| Crystal | System | Functional | Remark | Result |
|---|---|---|---|---|
| pristine Cu(111) | surface Cu atom (bonded to 9 Cu, and to C of the adsorbate; 0.1 Å above the adsorbate-free surface's top heavy atom; one of 3 alike) beside reacted CdMe2 (split into CH3Cd (on Cu) and CH3 (on Cu)), surface concentration Γ = 1.14 nm⁻² | RPBE ΔSCF on r²SCAN+rVV10 geometries | its lab check passed, but had no case like this; other products may be lower | core-level Cu 2p3/2 binding energy (from the Fermi level, calibrated to one measured line) 932.64 eV; core-level Cu 2p3/2 binding-energy shift (relative to the substrate's own line) -0.17 eV |
| Cu2O(111) (clean surface) | surface Cu atom (bonded to O, and to Cl of the adsorbate; 0.6 Å below the adsorbate-free surface's top heavy atom) beside reacted SiH2Cl2 (split into ClH2Si (on Cu and O) and Cl (on Cu)), surface concentration Γ = 0.81 nm⁻² | PBEsol ΔSCF on r²SCAN+rVV10 geometries | its lab check passed, but had no case like this; another termination may be more stable; the surface is metastable, as it has a lower form; includes a rearrangement of the slab; its calibration, in a metal, may not carry over; other products may be lower; less sure for a transition metal in a compound | core-level Cu 2p3/2 binding energy (from the vacuum level of the adsorbate-free surface, calibrated to one measured line) 937.73 eV |